DFT results

Compound; Space group; System; Theory; Remark; Nominal tensile strain at the stress maximum [%]
germanium nitride (Ge3N4); #176; β-Si3N4 type, [0001] tension, other stress components relaxed; RPBE; not checked against measurements; 22.5
AlAs; F-43m; in tension along [211], other stresses relaxed; DFT (r2SCAN); not checked against measurements; 20
zirconium nitride (ZrN); #225; under [211] uniaxial tensile stress; DFT (r2SCAN); not checked against measurements; 16
TaSi2; P6222; C40 structure, in tension along [10-10], other stresses relaxed; RPBE; not checked against measurements; 15